DFT results

Q: What does r2SCAN meta-GGA give for HfCo6Ge3Si3 (P-6m2) (at 6 GPa)?
A: The volume is 12.0 Å³ per atom.

Q: What does GFN1-xTB (tight binding) give for ordered InP₀.₅As₀.₅ (No. 115)?
A: The volume is 27.2 Å³ per atom.

Q: What does PET-OMAD-S (machine-learned potential) give for ZrTi₆N₇ (No. 166) (at 10 GPa)?
A: The volume is 9.3 Å³ per atom.

Task: estimate the DFT (PBE) result for CoNiSi₄ (No. 129).
Answer: volume 13.2 Å³ per atom